Computed values

At the DFT-PBE level, HfTaMn4 [P63/mmc] shows a total magnetic moment per atom of 0.00 μB/atom. According to rev-vdW-DF2, trigonal ReMo2NbS8 [P3m1] (+3% equibiaxial strain in (0001)) has a total magnetic moment per atom of 0.02 μB/atom. According to DFT-PBEsol, CdFeO2 [P4/mmm] (at 4.5 GPa) has a total magnetic moment per atom of 0.78 μB/atom. According to DFT (r2SCAN), H2PbFe2As2O10 [C2/m] (spins ferromagnetic) has a total magnetic moment per atom of 0.59 μB/atom. According to DFT-PBE, Lu9W4Mn [P63/mmc] has a total magnetic moment per atom of 0.00 μB/atom. At the DFT-PBEsol level, rhombohedral CuAgCo2 [R3m] (+1% equibiaxial strain in (0001)) shows a total magnetic moment per atom of 0.81 μB/atom. According to r2SCAN+rVV10, trigonal Sn2VS6 [P-3m1] (+1.5% [0001] uniaxial strain) has a total magnetic moment per atom of 0.11 μB/atom. According to vdW-DF-cx, NiPS3 [C2/m] (+2% uniaxial strain along [100]) (remark: not the ground state) has a total magnetic moment per atom of 0.27 μB/atom.